TaMoS2Te2 (P-6m2)
functional: rev-vdW-DF2
formation energy per atom: -0.56 eV per atom

PtNi3Si4 (R3)
functional: r²SCAN
remark: doubtful: it includes the strain energy of another functional's geometry
formation energy per atom: -0.32 eV per atom